DFT results

orthorhombic NbVSe₄ (Cmmm), (100) facet, 4.3 Å thick
functional: DFT-PBEsol
E_surf: 0.73 J/m²